Computed values

Zr2InC MAX phase (P63/mmc) by r²SCAN -> product of λ and the phonons' mean square energy in r2SCAN 183 meV², logarithmic mean energy of the phonons that couple in r2SCAN 21.4 meV
CrB-type tantalum monoboride by r²SCAN, quasi-harmonic to first order -> mean linear thermal expansion at 300 K by r2SCAN 4.88 10⁻⁶/K, mean linear thermal expansion from 300 to 1000 K by r2SCAN 6.0 10⁻⁶/K, mean Grüneisen parameter at 300 K by r2SCAN 1.56, thermal pressure coefficient at 300 K by r2SCAN 4.30 MPa/K
monoclinic ZrCu2Sr2S5 (C2/m) by r²SCAN -> volume 20.7 Å³ per atom
cubic ZnCd3S4 (P-43m) by r²SCAN -> lattice thermal conductivity in its best direction at 300 K by the Boltzmann equation in r2SCAN 10.66 W/(m K)
hexagonal Al3ZnMg2 (P63/mmc) by r²SCAN -> density 3.03 g/cm³, energy above competing phases 8 meV/atom, cohesive energy 2.65 eV/atom, states at Fermi level 0.38 per eV per atom
hexagonal Zr5CSb3 (P63/mcm) by r²SCAN, with independent particles -> film's extinction coefficient k at 365 nm 2.27, film's refractive index n at 365 nm 2.76
monoclinic ZnCu2SiSeS3 (Cm) by HSE -> energy of formation -0.66 eV per atom
tetragonal TiLaLiO4 (P4/nmm) by HSE -> density 5.02 g/cm³
orthorhombic Cr3B4 (Immm) by r²SCAN -> depth of absorption at 30.4 nm by TDDFT 33.1 nm, depth of absorption at 58.4 nm by TDDFT 6.2 nm, reflectance at 30.4 nm by TDDFT 0.55 %, reflectance at 58.4 nm by TDDFT 38.9 %
monoclinic rubidium lithium molybdate (Cc) by r²SCAN -> bulk modulus 23 GPa
orthorhombic dicalcium germanide (011) (Pnma) by r²SCAN -> surface energy 0.79 J/m²
Tb4O4S3 (Amm2) by r²SCANh -> energy of formation -3.21 eV per atom
orthorhombic Ti2Ca3O7 (Cmc21) by r²SCAN -> lattice thermal conductivity in r2SCAN at 300 K in the best direction 3.63 W/(m K)
orthorhombic TaSr3Sb3O (Pnma) by r²SCAN's bands fitted to HSE06's (with spin-orbit coupling) -> band gap of the bands used, in HSE06 with spin-orbit coupling 1.29 eV
orthorhombic AgYBaTe3 (Cmcm) by HSE -> net moment 0.00 μB per atom
GaAlN2 (P3m1) by r²SCAN, from the elastic constants -> longitudinal sound speed of a polycrystal 8.80 km/s, shear sound speed of a polycrystal 5.08 km/s, Debye temperature from the elastic constants 755 K
orthorhombic NbThC2 (Pnma) by r²SCAN+rVV10 -> energy of formation -0.57 eV per atom
hexagonal Ni2HoB (P6422) by phonons alone in r²SCAN, at 300 K -> mean free path of electrons at 300 K in r2SCAN 6.4 nm
monoclinic lithium trivanadate (10-1) (P21/m) by r²SCAN -> surface energy 0.25 J/m²
monoclinic barium bismuthate (C2/m) by r²SCAN+rVV10 -> energy of formation -2.07 eV per atom
chalcopyrite silver gallium telluride (101) by r²SCAN -> surface energy 0.31 J/m²
Pt2AuZn (P4/mmm) by r²SCAN -> net moment 0.00 μB per atom
tetragonal Ga2SbP (I-42d) by HSE06+D3 -> net moment 0.00 μB per atom
pyrochlore samarium dititanate by HSE (remark: 4f levels left out) -> calculated least direct gap 4.49 eV [measured: optical gap = 3.8 eV (pyrochlore, powder, 298 K, direct, UV-visible absorption Tauc plot)]
triclinic Ti5Pb5O14 (P1) by AMSET without the carriers' screening of phonons (r²SCAN's bands fitted to HSE06's, with spin-orbit coupling) -> share of polar phonons in the pure crystal's scattering of holes at 300 K 69 %, ratio of the best axis's peak power factor with holes at 300 K by AMSET to the worst axis's at that doping 3.5, peak power factor with holes at 300 K by AMSET along the best axis 3.3 μW/(cm K²), conductivity with 10¹⁹ holes per cm³ at 300 K by AMSET 5 S/cm, mobility with 10¹⁹ holes per cm³ at 300 K by AMSET 3 cm²/(V s)
orthorhombic GaGd3O (Pnma), temperature: 300 by r²SCAN (remark: without scattering by electrons or spins; metallic, and in good metals electrons carry most of the heat; the lattice part leaves out scattering by electrons, so may be too high) -> lattice thermal conductivity in its best direction at 300 K by the Boltzmann equation in r2SCAN 2.47 W/(m K), mean lattice thermal conductivity with one isotope of each element at 300 K by the Boltzmann equation in r2SCAN 2.17 W/(m K), lattice thermal conductivity along a at 300 K by the Boltzmann equation in r2SCAN 2.03 W/(m K), lattice thermal conductivity along b at 300 K by the Boltzmann equation in r2SCAN 2.47 W/(m K), lattice thermal conductivity along c at 300 K by the Boltzmann equation in r2SCAN 1.97 W/(m K)
monoclinic Nb6C5 by r²SCAN -> net moment 0.00 μB per atom
brownmillerite tetracalcium aluminoferrite by r²SCAN+U -> shear modulus 74 GPa, Young's modulus 189 GPa [measured: Young's modulus = 125 GPa]
trigonal Al2Ni4Mg3 (P-3m1) by r²SCAN -> bulk modulus 110 GPa
orthorhombic silver gallium oxide (110) (Pna21) by r²SCAN -> surface energy 0.94 J/m²
Ir2ZrSi (Pnma) by r²SCAN -> density 13.45 g/cm³, energy above competing phases 45 meV/atom, cohesive energy 7.13 eV/atom, states at Fermi level 0.54 per eV per atom
tetragonal CoMg2Sc2 (001) (I4/mmm) by r²SCAN+rVV10 -> work function 3.21 eV